Calculated properties

Q: What does B3LYP-D4/C-PCM give for the transition state in the aqueous cleavage of the Si-O bond of Si(CH3)(OH)2-OSiH3 (a cluster model of a low-k organosilicate) by water (helped by HF) (3 further explicit waters, etchant at 1 mol/L, direct path with no adduct; at this point: Si-O forms, Si-O breaks and 5 H transfers)?
A: The Si-O distance (bond to the leaving group) is 1.871 Å, the magnitude of the imaginary frequency is 282 cm-1, the Si-O distance (forming bond) is 1.834 Å and the angle between the forming bond and the bond to the leaving group is 176 degrees.